[ωB97M-V//ωB97X-D3(BJ)] gaseous ScS, name: scandium monosulfide: scandium 4s content of the orbital vacated by vertical electron removal = 78 %, scandium 3d content of the orbital vacated by vertical electron removal = 11 %, residual weight of the vertically ionized orbital after projecting out the occupied free-atom shells = 10 %, RMS radius of the orbital vacated by vertical ionization = 1.9 Å